Simulation summary

Compound; Symmetry; Method; Result
GeSi3C3Sn; No. 8; PET-OMAD-S (machine-learned potential); "modulus of rigidity (Hill average) 89.86 GPa; E_VRH 222.2 GPa; Poisson's ratio νH in the Hill approximation 0.236; empirical Vickers hardness estimate 13.57 GPa; polycrystalline longitudinal sound velocity 7.491 km s⁻¹; transverse sound velocity vt of the polycrystalline aggregate 4.402 km s⁻¹"
AlBN2; No. 187; rev-vdW-DF2; average volume per atom 12 Å³/atom